Computed values

At the PBE level, LaGaPb (#194) shows an energy of formation of -0.45 eV per atom.
At the rSCAN level, RuCo₂Si₆ (#164) (remark: doubtful: it includes the strain energy of another functional's geometry) shows an energy of formation of -0.35 eV per atom.
At the PBE level, TaTiN (#129) shows an energy of formation of -0.76 eV per atom.
According to MACE-MPA-0 (machine-learned potential), CuI2 (P4/mmm) (remark: doubtful: it includes the strain energy of another functional's geometry) has an energy of formation of -0.05 eV per atom.
At the LDA level, AlYO₃ (#156) (remark: doubtful: it includes the strain energy of another functional's geometry) shows an energy of formation of -3.36 eV per atom. Measurements on AlYO3 (perovskite, Pnma) find a formation enthalpy of -1813.4 kJ/mol (298 K).
At the PBE+D3(BJ) level, WSSe (#156) shows an energy of formation of -0.74 eV per atom.
According to PBE, Ga₃P₂Sb (#44) has an energy of formation of -0.29 eV per atom.
At the PBEsol level, TiNbSe₄ (#65) shows an energy of formation of -0.84 eV per atom.